* trigonal AuB3Hf2 (space group P-3m1): r²SCAN mean atomic volume 12.2 Å3/atom
* monoclinic C3Pd2V4 (space group C2/m): LDA mean atomic volume 10.6 Å3/atom
* orthorhombic Co9La2Si (space group Immm): r²SCAN mean atomic volume 14.7 Å3/atom
* hexagonal PtRhTe3 (space group P6_3mc): r²SCAN+rVV10 mean atomic volume 22.8 Å3/atom